crystal  space group  functional  result  experiment
CoFeSc2GaO7  Pmma  r2SCAN+U  density ρ 4.73 g cm⁻³; signed distance to the hull of all other phases (positive above) 34 meV per atom  -
Lu2Zn2O5  P2_1/c, monoclinic  DFT (r2SCAN)  density ρ 7.97 g cm⁻³; signed distance to the hull of all other phases (positive above) 74 meV per atom; E_coh 5.67 eV per atom  -
Ag2Zn3SiAs4  P-3m1, trigonal  r2SCAN+rVV10  density ρ 6.20 g cm⁻³; signed distance to the hull of all other phases (positive above) 311 meV per atom; E_coh 2.72 eV per atom; DOS at the Fermi level 0.37 per eV per atom  -
Rb3K11(Se3)(PO4)4  P1, triclinic  DFT (r2SCAN)  density ρ 3.10 g cm⁻³; signed distance to the hull of all other phases (positive above) 26 meV per atom; E_coh 4.28 eV per atom  -
Pt4Ge  P4/nmm  DFT (r2SCAN)  density ρ 17.61 g cm⁻³; signed distance to the hull of all other phases (positive above) 4 meV per atom; E_coh 5.57 eV per atom; DOS at the Fermi level 0.85 per eV per atom  -
CoSbO4  I4_1md, tetragonal  r2SCAN+U  density ρ 6.27 g cm⁻³  -
S6O18  R-3  r2SCAN+D4  density ρ 2.30 g cm⁻³; signed distance to the hull of all other phases (positive above) 23 meV per atom  S6O18 (γ, Pna21): density = 2.29 g/cm³
Ni3GaAs3  Cm, monoclinic  r2SCAN+rVV10  density ρ 7.63 g cm⁻³; signed distance to the hull of all other phases (positive above) 74 meV per atom; E_coh 4.13 eV per atom; DOS at the Fermi level 0.37 per eV per atom  -
ZrMnP2S  P21/m  r2SCAN+rVV10  density ρ 4.95 g cm⁻³; signed distance to the hull of all other phases (positive above) 82 meV per atom; E_coh 4.98 eV per atom; DOS at the Fermi level 0.23 per eV per atom  -
Zn3CoTe5  P21  r2SCAN+rVV10  density ρ 6.20 g cm⁻³; signed distance to the hull of all other phases (positive above) 57 meV per atom; E_coh 2.87 eV per atom; DOS at the Fermi level 0.05 per eV per atom  -
AgTlGe2As4  I-4  r2SCAN+rVV10  density ρ 6.29 g cm⁻³; signed distance to the hull of all other phases (positive above) 74 meV per atom; E_coh 3.21 eV per atom; DOS at the Fermi level 0.02 per eV per atom  -
Sr2WO4S  P-1, triclinic  DFT (r2SCAN)  density ρ 5.13 g cm⁻³; signed distance to the hull of all other phases (positive above) 70 meV per atom; E_coh 5.95 eV per atom  -
Zn3SnSe5  P3m1, trigonal  r2SCAN+rVV10  density ρ 5.53 g cm⁻³; signed distance to the hull of all other phases (positive above) 18 meV per atom; E_coh 3.13 eV per atom; DOS at the Fermi level 0.06 per eV per atom  -
DyFe3Co2  P6/mmm  DFT (r2SCAN)  density ρ 8.63 g cm⁻³; signed distance to the hull of all other phases (positive above) 64 meV per atom; DOS at the Fermi level 0.53 per eV per atom  -
Ba5Ru2O9(O2)  C2/c  DFT (r2SCAN)  density ρ 6.34 g cm⁻³; signed distance to the hull of all other phases (positive above) -27 meV per atom; E_coh 5.27 eV per atom  -
Sn3O2  C222_1, orthorhombic  r2SCAN+rVV10  density ρ 6.00 g cm⁻³; signed distance to the hull of all other phases (positive above) 45 meV per atom; E_coh 4.35 eV per atom; DOS at the Fermi level 0.02 per eV per atom  -
LiCa2Mn2P3  Cmcm  DFT (r2SCAN)  density ρ 3.11 g cm⁻³; E_coh 3.79 eV per atom  -
Pt2TiGe  Pmm2, orthorhombic  DFT (r2SCAN)  density ρ 12.67 g cm⁻³; signed distance to the hull of all other phases (positive above) 29 meV per atom; E_coh 5.82 eV per atom; DOS at the Fermi level 0.13 per eV per atom  -
BaSrFeWO6  Cm, monoclinic  r2SCAN+U  density ρ 7.06 g cm⁻³; signed distance to the hull of all other phases (positive above) 12 meV per atom  -
Ga3CrTe6  C2/m, monoclinic  r2SCAN+rVV10  density ρ 5.69 g cm⁻³; signed distance to the hull of all other phases (positive above) 15 meV per atom; E_coh 3.17 eV per atom  -
PbRuTeO6  P-31c, trigonal  r2SCAN+rVV10  density ρ 6.98 g cm⁻³; signed distance to the hull of all other phases (positive above) 26 meV per atom; E_coh 4.50 eV per atom  -
OsSe6  P-1  r2SCAN+rVV10  density ρ 7.12 g cm⁻³; signed distance to the hull of all other phases (positive above) 157 meV per atom; E_coh 3.51 eV per atom; DOS at the Fermi level 0.18 per eV per atom  -
NaAg5In2Ge2O10  C2/m  DFT (r2SCAN)  density ρ 6.90 g cm⁻³; E_coh 4.05 eV per atom  -
MgZnBi  P-3m1, trigonal  r2SCAN+rVV10  density ρ 6.04 g cm⁻³; signed distance to the hull of all other phases (positive above) 165 meV per atom; E_coh 2.02 eV per atom; DOS at the Fermi level 0.10 per eV per atom  -